Calculated properties

Compound; Symmetry; Theory; Result
Sc₂PtAs; Amm2, no. 38; DFT-r2SCAN; "ε2^inter(3 eV) 14; ε2^inter(5 eV) 9.5"
Nd2MoC2; P42/mnm; DFT-r2SCAN; "ε2^inter(0.5 eV) 35; ε2^inter(0.75 eV) 39; ε2^inter(1 eV) 39; ε2^inter(1.25 eV) 25; ε2^inter(1.5 eV) 22; ε2^inter(2 eV) 14"
CoTeSe₂; C2/m, no. 12; DFT-r2SCAN; "ε2^inter(3 eV) 12; ε2^inter(5 eV) 5.6"
zirconium; R3̄m, no. 166; DFT-r2SCAN; "ε2^inter(0.5 eV) 66; ε2^inter(0.75 eV) 67; ε2^inter(1 eV) 53; ε2^inter(1.25 eV) 35; ε2^inter(1.5 eV) 27; ε2^inter(2 eV) 24"
Y2Ru5GeSi2; P4/mbm; DFT-r2SCAN; "ε2^inter(3 eV) 18; ε2^inter(5 eV) 12"
La₅Ag; P4/mmm, no. 123; DFT-r2SCAN; "ε2^inter(0.5 eV) 61; ε2^inter(0.75 eV) 55; ε2^inter(1 eV) 43; ε2^inter(1.25 eV) 39; ε2^inter(1.5 eV) 30; ε2^inter(2 eV) 20"
Y2Pd2B2CN; P4mm; DFT-r2SCAN; "ε2^inter(0.5 eV) 15; ε2^inter(0.75 eV) 11; ε2^inter(1 eV) 7.9; ε2^inter(1.25 eV) 6.0; ε2^inter(1.5 eV) 5.8; ε2^inter(2 eV) 8.9"
Sc₃PtGa₃Ge₂; P6̄2m, no. 189; DFT-r2SCAN; "ε2^inter(0.5 eV) 29; ε2^inter(0.75 eV) 16; ε2^inter(1 eV) 17; ε2^inter(1.25 eV) 21; ε2^inter(1.5 eV) 21; ε2^inter(2 eV) 23"
Mg₄AgIn₇; C2/m, no. 12; DFT-r2SCAN; "ε2^inter(3 eV) 5.1; ε2^inter(5 eV) 1.1"
Pd₃Cu₂Au₂; C2/m, no. 12; DFT-r2SCAN; "ε2^inter(3 eV) 10; ε2^inter(5 eV) 5.2"
InGa3Sn2; Cmmm; DFT-r2SCAN; "ε2^inter(3 eV) 6.3; ε2^inter(5 eV) 1.2"
CaLa2Ga6; P6/mmm; DFT-r2SCAN; "ε2^inter(3 eV) 15; ε2^inter(5 eV) 9.3"
Sc5Pd2Ga5; Immm; DFT-r2SCAN; "ε2^inter(0.5 eV) 60; ε2^inter(0.75 eV) 33; ε2^inter(1 eV) 30; ε2^inter(1.25 eV) 27; ε2^inter(1.5 eV) 23; ε2^inter(2 eV) 21"
La₃GaO; P4/mmm, no. 123; DFT-r2SCAN; "ε2^inter(0.5 eV) 69; ε2^inter(0.75 eV) 46; ε2^inter(1 eV) 34; ε2^inter(1.25 eV) 26; ε2^inter(1.5 eV) 22; ε2^inter(2 eV) 18"
Sc₅IrAl₄; P4/mmm, no. 123; DFT-r2SCAN; "ε2^inter(0.5 eV) 21; ε2^inter(0.75 eV) 15; ε2^inter(1 eV) 14; ε2^inter(1.25 eV) 20; ε2^inter(1.5 eV) 28; ε2^inter(2 eV) 29"
Hf₃Ti₂Al₄; C2/m, no. 12; DFT-r2SCAN; "ε2^inter(0.5 eV) 63; ε2^inter(0.75 eV) 47; ε2^inter(1 eV) 32; ε2^inter(1.25 eV) 29; ε2^inter(1.5 eV) 23; ε2^inter(2 eV) 21"
Co2TiGa; Fm-3m; DFT-r2SCAN; "ε2^inter(3 eV) 23; ε2^inter(5 eV) 9.7"
LaNiRhZn; R3m, no. 160; DFT-r2SCAN; "ε2^inter(3 eV) 13; ε2^inter(5 eV) 5.0"
Hf₃Cu₂Al₄; C2/m, no. 12; DFT-r2SCAN; "ε2^inter(0.5 eV) 37; ε2^inter(0.75 eV) 29; ε2^inter(1 eV) 27; ε2^inter(1.25 eV) 24; ε2^inter(1.5 eV) 20; ε2^inter(2 eV) 17"
La₄Ir₂Sn₃Ge₂; C2/m, no. 12; DFT-r2SCAN; "ε2^inter(3 eV) 13; ε2^inter(5 eV) 8.7"
Mn₂RhIr; I4/mmm, no. 139; DFT-r2SCAN; "ε2^inter(0.5 eV) 34; ε2^inter(0.75 eV) 43; ε2^inter(1 eV) 30; ε2^inter(1.25 eV) 30; ε2^inter(1.5 eV) 35; ε2^inter(2 eV) 42"
HoNiC2; Amm2; DFT-r2SCAN; "ε2^inter(0.5 eV) 3.8; ε2^inter(0.75 eV) 5.1; ε2^inter(1 eV) 5.4; ε2^inter(1.25 eV) 6.6; ε2^inter(1.5 eV) 9.7; ε2^inter(2 eV) 16"
Ag₃Sc₃AlSe₈; R3̄m, no. 166; DFT-r2SCAN; "ε2^inter(3 eV) 4.8; ε2^inter(5 eV) 7.8"
Sr₂PtAu; Amm2, no. 38; DFT-r2SCAN; "ε2^inter(3 eV) 11; ε2^inter(5 eV) 4.3"